An O atom (neighbours Ga at 1.82 Å (which has 4 O), In at 2.14 Å (4 O), In at 2.19 Å (6 O); 2.94 Å from the defect) at an O vacancy holding two H (charge 0; as two H on metals; the missing O was bonded to 2 In and 2 Zn; nearest metals In at 2.0 Å, Zn at 2.2 Å, In at 2.3 Å, Zn at 2.5 Å and Zn at 3.5 Å) in amorphous InGaZnO<sub>4</sub> with a low mass density of 5.53 g cm⁻³ was studied in r2SCAN (remark: not checked against measurements; a learned potential made the glass; with the core hole its sign may differ), where its ΔE<sub>B</sub>(O 1s, initial state) with respect to the pristine-film O average equals -0.24 eV and its O 1s binding energy shift in the initial-state approximation, relative to the same atom without the defect equals -0.49 eV.